Computed values

a-InGaZnO₄ functionalized with OH at 6.9 groups/nm², surface Ga atom (bonded to 5 O; 4.4 Å below the adsorbate-free surface's top heavy atom) beside reacted H2S (split into SH (on Zn) and H (on O)), surface concentration Γ = 0.86 nm⁻²; r2SCAN+rVV10 (remark: one small patch, and a learned potential made the glass; the surface is metastable, as it has a lower form; other products may be lower); shortest bond length Ga-O 1.87 Å; longest bond length Ga-O 2.00 Å
bare (010)-oriented β-Ga₂O₃ surface, surface Ga atom (bonded to 4 O; 1.5 Å below the surface's top heavy atom; one of 4 alike); r2SCAN+rVV10 (remark: the surface is metastable, as it has a lower form); shortest bond length Ga-O 1.81 Å; longest bond length Ga-O 1.88 Å
hydroxylated α-cristobalite SiO₂(101) (single silanols, 4.9 OH/nm²), Ga atom (in C2H8GaHfO3; bonded to 2 O and 2 C) of the adsorbed product of the step Hf-O-H* + GaMe3 → Hf-O-GaMe2* + CH4 (earlier: HfCl4 binds at O-H and loses Cl as HCl, then H2O replaces the grafted group's Cl with OH, releasing HCl (three times)), surface concentration Γ = 0.61 nm⁻²; r2SCAN+rVV10 (remark: the product may have lower forms); shortest bond length Ga-O 1.91 Å; longest bond length Ga-O 2.12 Å; bond length Ga-C 1.95 Å; height above the adsorbate-free surface's top heavy atom 2.8 Å